{"formula": "Tl4CdHgSe4", "sg": "P2/m", "xc": "DFT-PBEsol", "a-axis lattice constant [Å]": 6.117, "length of lattice vector c [Å]": 11.44, "mass density [g/cm³]": 8.347, "⟨d_NN⟩ [Å]": 2.716, "∠(a, c) of the conventional cell [degrees]": 90.87}
{"formula": "Pt8CuAg", "sg": "P4/m", "xc": "DFT (r2SCAN)", "enthalpy of formation [eV atom⁻¹]": -0.03}
{"formula": "Ag2TiN2", "sg": "P-3m1", "xc": "r²SCAN+SOC", "enthalpy of formation [eV atom⁻¹]": -0.34}
{"formula": "krypton (Kr)", "sg": "Im-3m", "xc": "r²SCAN+D3(BJ)", "atomic volume [Å^3/atom]": 47.5}
{"formula": "W2GeSn3", "sg": "Cm", "xc": "DFT-PBEsol", "enthalpy of formation [eV atom⁻¹]": 0.27}
{"formula": "Cs4CdIn2Cl12", "sg": "R-3m", "xc": "hybrid DFT (HSE06)", "theoretical band gap [eV]": 3.21}
{"formula": "Sr5N2Se2", "sg": "C2/m", "case": "at 2 GPa", "xc": "DFT (r2SCAN)", "CBM effective mass [m_e]": 0.29}
{"formula": "Pd2Cu13", "sg": "P-1", "xc": "PET-OMat-S (machine-learned potential)", "enthalpy of formation [eV atom⁻¹]": -0.05}
{"formula": "YWAs3", "sg": "P21/m", "xc": "hybrid DFT (HSE06)", "theoretical minimum direct energy gap [eV]": 0.150}
{"formula": "Mg3S2Te", "sg": "P-3m1", "xc": "LAK", "theoretical band gap [eV]": 0.70}
{"formula": "La2Ni4AlSi3", "sg": "P-4m2", "xc": "r²SCAN-L", "DOS near E_F (about ±0.2 eV) [states/eV per atom]": 0.707}
{"formula": "NbSnPtSe6", "sg": "R3", "xc": "DFT (r2SCAN)", "remark": "doubtful: it includes the strain energy of another functional's geometry", "enthalpy of formation [eV atom⁻¹]": -0.53}